Compound, Symmetry, System, Theory, Volume [Å3/atom]
La2Ni2Ga, Immm, -, SevenNet-l3i5 (machine-learned potential), 20.6
ScTiB4, P6/mmm, -, PET-MAD-S 1.6 (machine-learned potential), 9.2
Hg4MgSeTe4, R3m, -, PBEsol, 33.1
BaRaSe2, P4/mmm, 1/1 SL, PBEsol+SOC, 36.8
Co2RuSi2, I4/mmm, -, mBEEF, 11.8
CdZnSeTe, P3m1, -3% biaxial strain in the (0001) plane, LDA, 26.7
Bi2In2STe5, R3m, -, r²SCAN+rVV10, 31.7
Cu2HgIn2SeS4, Cm, -, PET-OMAD-S (machine-learned potential), 22.3